DFT results

HSE06+D3(BJ) predicts that Cs<sub>5</sub>AgSe<sub>2</sub>S in Cm has a computed band gap of 1.66 eV.

MACE-MPA-0 (machine-learned potential) gives Cs<sub>5</sub>RbCl<sub>6</sub> in P-3m1 a shear modulus (Hill average) of 5.95 GPa, a Young's modulus (Hill average) of 15.60 GPa, an elastic constant C11 of 20.90 GPa, an elastic constant C12 of 8.82 GPa, an elastic constant C13 of 11.18 GPa and an elastic constant C33 of 19.88 GPa.

DFT-PBEsol predicts that the (11-20) surface of CrSe in P63/mmc (5.5 Å film) (remark: not the ground state) has a mean distance to the nearest neighbour of 2.478 Å, a distance between the film's outermost nuclei of 3.758 Å and a shortest distance between two atoms of 2.456 Å.

EAM (force field) gives WMo (110) in Cmme (slab thickness = 9.0 Å) a surface energy of 2.77 J/m².